Calculated properties

crystal  case  theory  remark  quadrupole coupling C_Q of ²H [MHz]  field-gradient asymmetry η
amorphous InGaZnO4 of low density (5.53 g/cm³)  H atom (of a hydroxyl; nearest O at 0.970 and 2.29 Å; its O has Zn at 1.99 Å (which has 4 O), Ga at 2.07 Å (5 O), In at 2.22 Å (3 O)) at interstitial H (charge -1; as a hydroxyl; nearest metals Zn at 2.5 Å, Ga at 2.6 Å, In at 2.7 Å, Zn at 2.8 Å and Ga at 3.0 Å)  HSE06 on r2SCAN geometries  such values missed their lab check, which had only other elements; a learned potential made the glass; the structure isn't a minimum in HSE06; metals trap two of the electrons, and in HSE06 such forms are almost never as stable as charge +1; includes a lasting rearrangement of the glass  0.285  0.02